First-principles data

Within r2SCAN, the (111) surface of Pt2CuIn (space group P4/mmm) is found to have an electron work function of 4.86 eV.
MoN6Ti5(131) surface (space group C2/m, No. 12) was studied in r2SCAN, where its electron work function equals 2.94 eV.
Within r2SCAN, the (11-20) surface of Ir2Al3 (space group P-3m1) is found to have an electron work function of 4.80 eV.
The (110) surface of Nb3Ga (space group P42/n) was studied in r2SCAN, where its electron work function equals 4.03 eV.
ErFe9Ti2(10-11) surface (space group R-3m, No. 166) was studied in r2SCAN, where its electron work function equals 3.49 eV.
Within r2SCAN, Au6Pd(11-20) surface (space group R-3m, No. 166) is found to have an electron work function of 5.15 eV.
Within r2SCAN, Ge7Nb10(10-11) surface (space group P-31m, No. 162) is found to have an electron work function of 3.89 eV.
Experiment gives Hf (P63/mmc) a work function of 3.53 eV (Richardson plot, bulk metal, thermionic emission). Within r2SCAN, hcp Hf(11-22) surface (space group P63/mmc, No. 194) is found to have an electron work function of 3.68 eV.
Within r2SCAN, LaPtSi(110) surface (space group P213, No. 198) is found to have an electron work function of 2.66 eV.
Within r2SCAN, Bi2Th(210) surface (space group Pnma, No. 62) is found to have an electron work function of 3.96 eV.
La3Si(011) surface (space group Pnma, No. 62) was studied in PBEsol, where its electron work function equals 2.70 eV.
Within r2SCAN, ordered Hf1.5Ti0.5N(201) surface (space group C2/m, No. 12) is found to have an electron work function of 3.41 eV.
Measurements on Si2W (I4/mmm) find a work function of 4.7 eV (300 K). tetragonal Si2W(110) surface (space group I4/mmm, No. 139) was studied in r2SCAN, where its electron work function equals 4.22 eV.
Al5Pd2Zr(114) surface (space group I4/mmm, No. 139) was studied in r2SCAN, where its electron work function equals 4.53 eV.
CaPdZn(210) surface (space group Pnma, No. 62) was studied in r2SCAN, where its electron work function equals 3.20 eV.
ScSiV(001) surface (space group Pmmn, No. 59) was studied in r²SCAN+rVV10, where its electron work function equals 2.89 eV.
Ru3Si2Th(11-21) surface (space group P6/mmm, No. 191) was studied in r2SCAN, where its electron work function equals 4.38 eV.
Within PBEsol, In3Se2Te2(0001) surface (space group R-3m, No. 166) is found to have an electron work function of 4.96 eV.
Cu2Sb2Sr(110) surface (space group P4/nmm, No. 129) was studied in r²SCAN+rVV10, where its electron work function equals 3.93 eV.
B4ReU(041) surface (space group Pbam, No. 55) was studied in r²SCAN+rVV10, where its electron work function equals 4.03 eV.
The (110) surface of La3Ni3Sb4 (space group I-43d) (no spin) was studied in r2SCAN, where its electron work function equals 3.82 eV.
Within r2SCAN, Mg2OsY3(110) surface (space group Cmmm, No. 65) is found to have an electron work function of 3.09 eV.
Dy3Nd(30-31) surface (space group P63/mmc, No. 194) was studied in r²SCAN+rVV10, where its electron work function equals 3.20 eV.
The (100) surface of Zr2In3 (space group P4/m) was studied in r²SCAN+rVV10, where its electron work function equals 4.31 eV.
Within r2SCAN, FeGa4(211) surface (space group Im-3m, No. 229) is found to have an electron work function of 4.35 eV.
Au4Ba3Ga4(107) surface (space group Immm, No. 71) was studied in r2SCAN, where its electron work function equals 3.14 eV.
The (021) surface of KPd5Sb3 (space group Cmcm) was studied in r2SCAN, where its electron work function equals 3.74 eV.
Within r2SCAN, Co2Si2U(105) surface (space group I4/mmm, No. 139) is found to have an electron work function of 3.76 eV.
Within r2SCAN, AcAlCa(11-23) surface (space group P63/mmc, No. 194) is found to have an electron work function of 2.87 eV.
The (010) surface of Zr3Fe2Si3 (space group Cmcm) was studied in r2SCAN, where its electron work function equals 3.50 eV.
Cu2Li4Sr(061) surface (space group Cmmm, No. 65) was studied in r2SCAN, where its electron work function equals 2.87 eV.
C2Nb4P(023) surface (space group Cmcm, No. 63) was studied in r2SCAN, where its electron work function equals 3.77 eV.